- B at the Rh(111)/TiN(111) coincidence interface with Ti-terminated TiN, one solute atom per 1.00 nm², matched at 16:13 surface cells, rotated by 13.9°, TiN strained by -0.4% and -0.4%: DFT-PBEsol (remark: the same calculation in r2SCAN missed its lab check; an idealized interface, with no sites tried inside the TiN; the conductor would break within itself first) change in Griffith work of interfacial separation per solute atom (Rice-Wang, negative if embrittling), solute on the rhodium fracture surface 0.00 eV
- C incorporated interstitially at the interface of a commensurate heterostructure of tetragonal WSi₂(110) and Ta-terminated WC-type TaN(0001), one solute atom per 0.71 nm², matched at 4:9 surface cells, rotated by 0.2°, TaN strained by 3.1% and 2.3%: DFT-PBEsol (remark: the same calculation in r2SCAN missed its lab check; an idealized interface, with no sites tried inside the TaN; the conductor would break within itself first) Rice-Wang change in work of separation per solute atom, solute on the WSi₂ fracture surface (negative if embrittling) 0.03 eV
- carbon at the coincidence-site-lattice interface between copper (111) and tantalum-terminated rock-salt TaN(111), one solute atom per 0.72 nm², matched at 13:9 surface cells, rotated by 13.9°, TaN strained by -2.3% and -2.3%: DFT-PBEsol (remark: the same calculation in r2SCAN missed its lab check; an idealized interface, with no sites tried inside the TaN; the partner has distorted; the conductor would break within itself first) Rice-Wang change in work of separation per solute atom, solute on the TaN fracture surface (negative if embrittling) -1.10 eV
- Si_Al substitutional defect at the coincidence-site interface of Al₃Sc(111) and TiN(111), the latter N-terminated, one solute atom per 0.87 nm², matched at 1:4 surface cells, rotated by 0°, TiN strained by -3.4% and -3.4%: DFT (r2SCAN) (remark: this method missed its lab check; an idealized interface, with no sites tried inside the TiN; the conductor would break within itself first) Rice-Wang change in work of separation per solute atom, solute on the Al₃Sc fracture surface (negative if embrittling) -0.40 eV, change in work of separation per unit area, solute on the Al₃Sc fracture surface -0.07 J/m^2